First-principles data

crystal & symmetry & functional & result \\
\hline
monoclinic Hg₂ZnAu₂Y₂ & Cm & r2SCAN & average distance from Zn to its 5 nearest neighbors 2.690 Å; average distance from Hg to its 5 nearest neighbors 2.894 Å \\
MgY2ZnCd3 & Cm & r2SCAN & average distance from Zn to its 5 nearest neighbors 2.731 Å; average distance from Cd to its 5 nearest neighbors 2.888 Å \\